Simulation summary

With PET-OMat-S (machine-learned potential), we obtain for Mn2Fe3Pt2Ni3 [P4/mmm, No. 123] a B_0 of 172 GPa. With PET-OMAD-S (machine-learned potential), we obtain for ordered W0.375Mo0.625 [Imm2, No. 44] a B_0 of 274 GPa. Calculations on LiTiRhPb [F-43m, No. 216] (on the lattice of LiZrRhPb) with r²SCAN yield a B_0 of 86 GPa. With GGA-PBEsol, we obtain for Ta2Re7 [P-3m1, No. 164] a B_0 of 338 GPa.